First-principles data

With r²SCAN molecular dynamics, we obtain for one impact of a neutral 5 eV F atom on clean Mo(110) surface (incident along the normal, aimed at a point 0.1 Å from the highest Mo atom, on a line that passes 0.10 Å from Mo at the top and 1.47 Å from Mo 2.1 Å below the top, slab at 0 K) (remark: one trajectory, not a mean) a largest depth attained by F along the inward normal from the uppermost host atom (negative above it) of -1.37 Å and a distance of closest approach between the projectile and any Mo atom of 1.37 Å.